Formula	Space group	Functional	Result
BaMgSiSe4	P21/m	r²SCAN+rVV10 shifted to the HSE06 gap	refractive index for 589 nm light polarised parallel to the b-axis 2.48; 589 nm refractive index along an indicatrix axis inclined at 6° to a 2.48; refractive index n for 589 nm light polarised almost normal to the a–b plane 2.54
Zr<sub>5</sub>Bi<sub>3</sub>N	P6<sub>3</sub>/mcm	r2SCAN meta-GGA	electric field gradient V<sub>zz</sub> at Bi -36.1 ×10²¹ V/m²; bismuth electric field gradient (EFG) asymmetry parameter 0.78; absolute value of eQV_zz/h at the bismuth nucleus 368 MHz; highest nuclear quadrupole resonance frequency of bismuth 58.2 MHz; electric field gradient V<sub>zz</sub> at N -0.39 ×10²¹ V/m²; nitrogen electric field gradient (EFG) asymmetry parameter 0.00
C<sub>30</sub>H<sub>35</sub>N<sub>3</sub>O<sub>4</sub>	P1	r²SCAN+rVV10	effective mass of electrons at an angle of 7° to the crystallographic a axis 4.2 mₑ; electron effective mass at 9° from the normal to the ac plane 7.8 mₑ; electron mass 6° off the c-axis 26 mₑ
CoPt<sub>2</sub>O<sub>6</sub>	P-31m	r²SCAN+U	reflectivity for light of wavelength 450 nm 27 %; reflectivity for light of wavelength 550 nm 19 %; reflectivity for light of wavelength 633 nm 19 %; reflectivity for light of wavelength 650 nm 19 %
ordered Ba<sub>0.2</sub>Sr<sub>0.8</sub>	C2/m	r2SCAN meta-GGA	V/N 58.2 Å3/atom
Rb<sub>2</sub>HfTeS<sub>2</sub>	Cmcm	r²SCAN+rVV10	ΔH<sub>f</sub> -1.60 eV per atom
NbRh6Ir2	C2/m	r2SCAN meta-GGA	imaginary part of the interband dielectric function at 3 eV 22; imaginary part of the interband dielectric function at 5 eV 6.3
RbCaRuCl<sub>6</sub>	P312	r²SCAN+rVV10 shifted to the HSE06 gap	long-wavelength refractive index 1.73; high-frequency dielectric constant 2.99; refractive index at 589 nm 1.78; long-wavelength Δn 0.028; birefringence at 589 nm 0.062; lowest photon energy with direct absorption coefficient α<sub>dir</sub> ≥ 1 μm⁻¹ 2.27 eV